{"compound": "MgLa2SnO6", "space_group": "No. 148", "system": "+0.8% [0001] uniaxial strain", "method": "HISS", "atomic volume [A^3/atom]": 12.7}
{"compound": "HfIrCu", "space_group": "No. 63", "system": "(010) biaxial strain, ε = -0.8%", "method": "PET-OMat-S (machine-learned potential)", "frequency of the lowest Γ-point optical mode (negative values denote imaginary frequencies) [1/cm]": 80.19}